Calculated properties

| Crystal | Case | Functional | Remark | Result |
|---|---|---|---|---|
| fluorinated α-Al2O3(0001), with 10.2 F per nm² | ligand transfer F* + AlCl(CH3)2 → CH3* + AlFCl(CH3), which hands CH3 to a top Al atom (originally bonded to 2 O and 2 F; already with 1 CH3 in place of as many F), 1.37 nm² cell | rev-vdW-DF2//r2SCAN+rVV10 | not checked against measurements; the ligand ends on another atom; the starting surface has a lower form | reaction energy (from the separated reactants to the separated products) -0.27 eV; desorption energy of the gaseous product -0.14 eV |
| (101) α-cristobalite SiO$_{2}$ bearing 4.9 NH$_{2}$ groups per nm² | etch step (*O)2SiF2 + H2O(g) → (*O)SiF2(OH) + *OH (H2O breaking the Si-O back bond; once the site has reacted with 1 HF), periodic slab with a lateral area of 1.63 nm² | rev-vdW-DF2//r2SCAN+rVV10 | r2SCAN+rVV10 missed its lab check on barriers; the surface is metastable, as it has a lower form | activation barrier (from the adsorbed state) 1.24 eV; transition-state energy (relative to the separated reactants) 0.80 eV; reverse barrier 0.70 eV |
| the gas-phase dissociative ionization e⁻ + YCl2(OtBu) → YCl(OtBu)⁺ + Cl + 2 e⁻ | - | r2SCAN-D4//ωB97X-D3(BJ) | not checked against measurements | thermochemical threshold energy at 0 K 11.08 eV |
| amorphous Ga-Zn oxide (Ga:Zn = 2:1) | H atom (neighbours Ga at 1.60 Å (which has 3 O), Ga at 1.94 Å (4 O); nearest O at 2.40 and 2.60 Å) at an O vacancy with two H 3.4 and 5.8 Å away (charge +2; as one H on metal and a hydroxyl; the missing O was bonded to 2 Ga and 1 Zn; the metals nearest to the vacant site are Ga at 1.7 Å, Ga at 2.0 Å, Zn at 2.2 Å, Ga at 3.3 Å and Zn at 3.4 Å) | LAK on r2SCAN geometries | such values missed their lab check, which had only other elements; a learned potential made the glass; includes a lasting rearrangement of the glass | quadrupole coupling C_Q of ²H 0.067 MHz; field-gradient asymmetry η 0.33 |